ordered KI1.5Cl0.5 (P-1) by PBEsol+D3 (remark: doubtful: it includes the strain energy of another functional's geometry) -> energy of mixing from KCl2 and KI2 in the C2/m structure 26.96 meV/atom